{"compound": "4H-SiC (P63mc) with a substitutional V concentration of 1.3×10²¹/cm³ (2.78% of C lattice sites)", "system": "supercell with periodic neutral dopants, hexagonal site, 4 nearest-neighbour Si, lattice vectors of the undoped host (r2SCAN), site symmetry m, scalar-relativistic (no SOC)", "method": "TASK on r2SCAN geometries", "remark": "not checked against measurements; another form is close in energy, and other methods may prefer it", "computed mean energy of the third-lowest minority-spin impurity band in the gap (above the valence band edge) [eV]": 1.99, "computed bottom of the third-lowest minority-spin impurity band in the gap (above the valence band edge) [eV]": 1.91, "computed top of the third-lowest minority-spin impurity band in the gap (above the valence band edge) [eV]": 2.04, "filling of the third-lowest minority-spin impurity band in the gap [%]": 100, "share on V of the third-lowest minority-spin impurity band in the gap [%]": 59, "share on V's neighbors of the third-lowest minority-spin impurity band in the gap [%]": 14}